## Cu3SiTe4 (space group I-42m), Li substituting for Cu (site 2 of 2), 1 in 12
DFT-LDA results
electronic density of states near the Fermi level (within about 0.4 eV): 0.451 states/eV per atom

## Sr2Cu2Zn (space group Immm), (100) surface, 8.5 Å film
HSE results
electronic density of states near the Fermi level (within about 0.2 eV): 0.524 states/eV per atom

## orthorhombic Pt<sub>2</sub>GeSn(100) surface (space group Pmmn), t<sub>film</sub> = 6.0 Å
HSE results
electronic density of states near the Fermi level (within about 0.2 eV): 0.291 states/eV per atom

## YZr2Zn9 (space group C2/m), Nb substituting for Zr, 1 in 6
PET-OMat-S (machine-learned potential) results
substitution energy: 0.64 eV

## hexagonal Sc<sub>3</sub>Pt<sub>2</sub>Ga<sub>3</sub>(10-10) surface (space group P-62m), t<sub>film</sub> = 6.1 Å
HSE results
remark: doubtful
electronic density of states near the Fermi level (within about 0.2 eV): 0.551 states/eV per atom

## melilite-type Ba<sub>2</sub>CuGe<sub>2</sub>O<sub>7</sub>(100) surface, t<sub>film</sub> = 8.5 Å
r2SCAN+rVV10 results
net magnetization: 0.08 μB/atom

## monoclinic ZrCl<sub>2</sub>Br<sub>2</sub> (space group P2/c)
r2SCAN+D3(BJ) results
theoretical VBM–CBM gap: 3.33 eV

## Ba2PdPH (space group P21/m)
N12-SX results
theoretical VBM–CBM gap: 0.85 eV